Computed values

crystal, symmetry, case, method, result
GeSiTi₂Zr₂, P4mm, "+2% (001) biaxial strain, out-of-plane dimension fixed", PET-OMat-S (machine-learned potential), wavenumber of the lowest-lying optical phonon at the Brillouin zone centre (negative if imaginary) 117.2 1/cm
Ga₂Ge₃InLa₃Y₃, C2, ε_biax = -1.5% in the (001) plane, PBEsol, wavenumber of the lowest-lying optical phonon at the Brillouin zone centre (negative if imaginary) 64.17 1/cm
lanthanum lutetium sulfide LaLuS₂, R3m, -, PET-OMat-S (machine-learned potential), wavenumber of the lowest-lying optical phonon at the Brillouin zone centre (negative if imaginary) 97.47 1/cm
CHf₃N₃Zr, Pm3̄m, ε_biax = +0.8% in the (110) plane, r²SCAN, wavenumber of the lowest-lying optical phonon at the Brillouin zone centre (negative if imaginary) 146.9 1/cm
CdSSeZn, Cm, ε_biax = -1% in the (001) plane, PBEsol, wavenumber of the lowest-lying optical phonon at the Brillouin zone centre (negative if imaginary) 38.86 1/cm
SrPb5S6, C2/m, at 1.5 GPa, r²SCAN, wavenumber of the lowest-lying optical phonon at the Brillouin zone centre (negative if imaginary) 49.14 1/cm
HLuSeTe, Pm, -, HSE06+D3, wavenumber of the lowest-lying optical phonon at the Brillouin zone centre (negative if imaginary) 36.59 1/cm
CdS₂SeZn₂, C222, ε_biax = +1.5% in the (001) plane, r²SCAN, wavenumber of the lowest-lying optical phonon at the Brillouin zone centre (negative if imaginary) 31.18 1/cm
titanium zinc carbide Ti₂Zn₂C, R3̄m, -, PBEsol, wavenumber of the lowest-lying optical phonon at the Brillouin zone centre (negative if imaginary) 89.38 1/cm
tin lead germanide SnPbGe₄, Imm2, applied [010]–[100] shear of +6.75%, PET-OMAD-S (machine-learned potential), wavenumber of the lowest-lying optical phonon at the Brillouin zone centre (negative if imaginary) 37.19 1/cm
VPd, Pmma, -, PBEsol, wavenumber of the lowest-lying optical phonon at the Brillouin zone centre (negative if imaginary) 83.62 1/cm
HgGa4Sb4S, R3m, -, PBEsol, wavenumber of the lowest-lying optical phonon at the Brillouin zone centre (negative if imaginary) 23.46 1/cm
MgGeP2, P-4m2, -0.5% uniaxial strain along [100], PBEsol, wavenumber of the lowest-lying optical phonon at the Brillouin zone centre (negative if imaginary) 89.25 1/cm
barium calcium magnesium telluride BaCaMgTe₃, Cmcm, "+3% (100) biaxial strain, out-of-plane dimension fixed", r²SCAN, wavenumber of the lowest-lying optical phonon at the Brillouin zone centre (negative if imaginary) 26.96 1/cm; average ε∞ 5.464; direction-averaged n(0) 2.338
Ba₂CoFeMn₂P₄, C222, at a pressure of 9 GPa, HSE06, wavenumber of the lowest-lying optical phonon at the Brillouin zone centre (negative if imaginary) 109.7 1/cm
CeCuOTe, P4/nmm, -, MACE-MPA-0 (machine-learned potential), wavenumber of the lowest-lying optical phonon at the Brillouin zone centre (negative if imaginary) 35.59 1/cm
ScCoPdIn, F-43m, -, HSE06, wavenumber of the lowest-lying optical phonon at the Brillouin zone centre (negative if imaginary) 132.0 1/cm
tin scandium selenide Sn₂Sc₂Se₅, P3̄m1, -, r²SCAN+rVV10, wavenumber of the lowest-lying optical phonon at the Brillouin zone centre (negative if imaginary) 38.49 1/cm
Hf2RuPd, Fm-3m, -, PBEsol, wavenumber of the lowest-lying optical phonon at the Brillouin zone centre (negative if imaginary) 114.9 1/cm
indium copper hafnium selenide InCuHfSe₃, Cmcm, -, PBEsol, "wavenumber of the lowest-lying optical phonon at the Brillouin zone centre (negative if imaginary) 33.63 1/cm; κl,avg (300 K) 0.882 W/mK; average κL at 300 K (isotopically pure) 0.891 W/mK"
barium titanium tantalum oxide Ba₂TiTaO₆, Fm3̄m, -, PBEsol, wavenumber of the lowest-lying optical phonon at the Brillouin zone centre (negative if imaginary) 122.8 1/cm
Al₂As₃In₂N, P4̄m2, -, BEEF-vdW, wavenumber of the lowest-lying optical phonon at the Brillouin zone centre (negative if imaginary) 58.99 1/cm
Ag2Ga2S3Te, C2, "+1.5% biaxial strain in the (010) plane, other dimensions held", revPBE0, wavenumber of the lowest-lying optical phonon at the Brillouin zone centre (negative if imaginary) 31.09 1/cm
Li2AgPS4, I-42m, -, r²SCAN, wavenumber of the lowest-lying optical phonon at the Brillouin zone centre (negative if imaginary) 52.37 1/cm; average ε∞ 4.870; direction-averaged n(0) 2.207; signed birefringence (nε − nω) -0.182
InGa3PSb3, P3m1, +1% uniaxial strain along [0001], PBEsol, wavenumber of the lowest-lying optical phonon at the Brillouin zone centre (negative if imaginary) 29.51 1/cm
Sr2HfS4, Pbam, -0.5% uniaxial strain along [010], PBEsol, wavenumber of the lowest-lying optical phonon at the Brillouin zone centre (negative if imaginary) 20.34 1/cm
niobium titanium silicide NbTiSi, I4/mmm, -, HSE06, wavenumber of the lowest-lying optical phonon at the Brillouin zone centre (negative if imaginary) 137.6 1/cm
AuCd-type NbPt, -, applied [010]–[001] shear of +3.6%, HSE06, wavenumber of the lowest-lying optical phonon at the Brillouin zone centre (negative if imaginary) 70.39 1/cm
magnesium gallium tin nitride MgGa₂SnN₄, I4̄2m, -, r²SCAN, wavenumber of the lowest-lying optical phonon at the Brillouin zone centre (negative if imaginary) 176.8 1/cm; average ε∞ 5.732; direction-averaged n(0) 2.394
Na2PtF6, Fm-3m, -, vdW-DF2, wavenumber of the lowest-lying optical phonon at the Brillouin zone centre (negative if imaginary) -118.6 1/cm
Sr-Cd-In compound SrCdIn, C2/m, -, PBEsol, wavenumber of the lowest-lying optical phonon at the Brillouin zone centre (negative if imaginary) 55.95 1/cm; dimensionless electron–phonon coupling λel-ph 0.331; conduction-electron mean free path at 300 K 8.082 nm
BaIrCuZn, R3m, -, r²SCAN, wavenumber of the lowest-lying optical phonon at the Brillouin zone centre (negative if imaginary) 44.21 1/cm